First-principles data

Crystal  Case  Functional  Remark  Result
the aqueous equilibrium [Cr(H2O)6]³⁺ + C6H5O7³⁻ ⇌ [Cr(C6H5O7)(H2O)3] + 3 H2O  ligand, in any protonation state: citrate  ωB97M-V/SMD//B3LYP-D4 with no outer waters  this method missed its lab check; the method's mean absolute error on like measurements is 8.1 log units  log10 of the binding constant at 25 °C 40.5; standard Gibbs energy of reaction at 25 °C -231.2 kJ/mol
gas-phase dissociation dmbd → CH3C(CH2)C(CH)CH3 + H  parent molecule: 2,3-dimethyl-1,3-butadiene  CCSD(T)//ωB97X-D3(BJ)  not checked against measurements  bond dissociation energy at 0 K 4.75 eV